monoclinic CoCu₂IrS₄ (Pm, no. 6) | TASK (remark: doubtful) | CBM effective mass: 0.56 mₑ